| Formula | Space group | System | Functional | Remark | Highest-frequency Γ mode without LO–TO splitting [cm^-1] | measured |
|---|---|---|---|---|---|---|
| SrMgNiGa | R3m | - | DFT (PBEsol) | without LO-TO splitting | 260 | - |
| NaCaLaBr₆ | P3 | - | r2SCAN meta-GGA | without LO-TO splitting | 149 | - |
| GaAsO4 | C2221 | - | r2SCAN meta-GGA | without LO-TO splitting | 961 | - |
| manganese aluminum | P4/mmm | at 15 GPa | HISS | doubtful: the cells may differ in a second way, such as a distortion that only some of them made, so their differences needn't come from the stated change; without LO-TO splitting | 343 | - |
| SrScIr₄ | F4̄3m | - | DFT (PBEsol) | without LO-TO splitting | 227 | - |
| MgHgS₂ | P4̄m2 | -2% strain applied along the [100] axis | r2SCAN meta-GGA | without LO-TO splitting | 351 | - |
| chalcopyrite copper gallium diselenide | - | - | r2SCAN meta-GGA | without LO-TO splitting | 245 | highest zone-centre phonon = 273 cm⁻¹ (chalcopyrite, single crystal, E mode, Raman) |
| Si₃Te₄ | R3̄m | using the Ge₃Te₄ cell parameters | r²SCAN+rVV10 | without LO-TO splitting | 310 | - |
| InGa6As7 | I-4m2 | - | GFN1-xTB (tight binding) | without LO-TO splitting | 256 | - |
| MnCuF₆ | R3̄ | - | DFT (PBEsol) | not the ground state; doubtful: the cells may be in different spin or electronic states, so their differences needn't come from the stated change; without LO-TO splitting | 589 | - |
| K2PtS2 | Cmc21 | - | r2SCAN meta-GGA | without LO-TO splitting | 351 | - |
| MnGaGe | P4/nmm | - | MACE-MPA-0 (machine-learned potential) | without LO-TO splitting | 212 | - |
| Sc₂CuAl | P4/mmm | - | vdW-DF2 | without LO-TO splitting | 264 | - |
| ZrMoSe₄ | Pmmn | using the ZrMoS₄ cell parameters | rVV10 | without LO-TO splitting | 299 | - |
| WMnMoAl | F4̄3m | using the WMnFeAl cell parameters | HSE06 hybrid DFT | without LO-TO splitting | 425 | - |
| AuIn₃As₂Te₂ | P4̄m2 | at 8 GPa | PET-OMat-S (machine-learned potential) | without LO-TO splitting | 242 | - |
| ZrTi2Ru3 | P4/mmm | - | r2SCAN meta-GGA | without LO-TO splitting | 352 | - |
| B19 VPt | Pmma | +4.5% uniaxial strain along [001], other dimensions held | HSE06 hybrid DFT | without LO-TO splitting | 215 | - |
| Mn₃PdC | Pm3̄m | - | HSE06 hybrid DFT | not the ground state; without LO-TO splitting | 586 | - |
| ZrMn2S6 | P-3m1 | - | r²SCAN+rVV10 | without LO-TO splitting | 381 | - |
| AlInO2 | I4mm | +1% uniaxial strain along [110] | r2SCAN meta-GGA | without LO-TO splitting | 630 | - |
| alpha-molybdenum monoboride | - | - | r2SCAN meta-GGA | without LO-TO splitting | 667 | - |
| TiAg | Pmma | +2.4% biaxial strain parallel to (010) | PET-OMat-S (machine-learned potential) | without LO-TO splitting | 184 | - |
| Pt₃Cu₂ | R3̄m | - | r2SCAN meta-GGA | without LO-TO splitting | 240 | - |